[vdW-DF2] titanium palladium telluride (TiPdTe4) [P-3m1, no. 164], substitutional Sn on the Ti site, 1 in 4 (remark: doubtful: it includes the strain energy of another functional's geometry): substitutional energy = 1.72 eV
[r2SCAN] VMoN2 [P-6m2], Sb substituting for V, 1 in 9: substitutional energy = 7.15 eV
[SG4] Mg-Pd-Sn compound Mg2Pd3Sn2 [R3m, no. 160], substitutional Li on the Pd site (site 2 of 3), 1 in 12 (remark: doubtful: it includes the strain energy of another functional's geometry): substitutional energy = 0.97 eV
[PBEsol] K2N2O5 [P1], F substituting for O (site 2 of 5), 1 in 20 (remark: doubtful: the cell isn't fully relaxed): substitutional energy = -0.27 eV